First-principles data

SCAN run on DyScTe2 (R-3m) (remark: doubtful: it includes the strain energy of another functional's geometry) finished: ΔEf = -1.44 eV per atom
GFN1-xTB (tight binding) run on ordered Ge0.0625Si0.9375 (Amm2), (010) plane strained biaxially by -0.8% finished: V/N = 21.9 Å3/atom
GFN1-xTB (tight binding) run on gamma-Si3N4 (Fd-3m) finished: theoretical minimum direct energy gap = 4.548 eV; vs experiment: band gap = 5.05 eV (γ, spinel, direct)
Stillinger-Weber (force field) run on CdHgS4Zn2 (P3m1), 6 GPa finished: V/N = 20.8 Å3/atom
HSE06@PBE run on Ga2SiO5 (Pnnm) finished: theoretical minimum direct energy gap = 4.967 eV
SevenNet-0+D3(BJ) (machine-learned potential) run on Mg2CdSnO4 (Pm), at 4 GPa (remark: doubtful: the cells may differ in a second way, such as a distortion that only some of them made, so their differences needn't come from the stated change) finished: V/N = 12.1 Å3/atom
PBE+U run on Sr3Cr2MnO9 (P63/mmc) finished: net magnetic moment μ = 0.00 Bohr magnetons per atom
r2SCAN run on ScNiBi (F-43m), on the lattice of ScNiSb finished: maximum local spin moment = 0.000 μ_B
PBE run on ordered Sn0.125Si0.375Ge0.5 (P3m1) finished: V/N = 23.8 Å3/atom
LDA run on Mo5W (P4/mmm), -2.4% uniaxial strain parallel to [001] finished: V/N = 15.0 Å3/atom
PBEsol run on CrO2Pt (R-3m) (remark: not the ground state; doubtful) finished: density of states N(E) averaged over approximately EF ± 0.2 eV = 0.173 states/eV per atom, average band velocity magnitude at EF = 5.835 10⁵ m/s
LDA run on ordered In0.75Ga0.25S, atomically thin sheet finished: theoretical minimum direct energy gap = 2.037 eV
HSE06@PBE run on ordered Hf0.25Zr0.75O2 (P-4m2) finished: theoretical energy band gap = 6.16 eV
HSE06@PBE run on ordered MoS1.5Se0.5, atomically thin sheet, +0.5% in-plane biaxial strain finished: theoretical minimum direct energy gap = 2.243 eV
PBE run on Mn5Pd15B (P4mm) finished: maximum local spin moment = 4.120 μ_B
PBEsol run on sodium iridate (Na2IrO3) (C2/m), -1.2% uniaxial strain parallel to [010] finished: density of states N(E) averaged over approximately EF ± 0.4 eV = 0.479 states/eV per atom, spin polarization around the Fermi energy = -38.78 %, maximum local spin moment = 0.440 μ_B, strain energy per atom = 0.673 meV per atom, applied uniaxial stress (σ > 0 for tension) = -1.574 GPa; vs experiment: unstrained Na2IrO3 (C2/m): ordered moment = 0.22 μB (for Ir, zigzag order, neutron diffraction)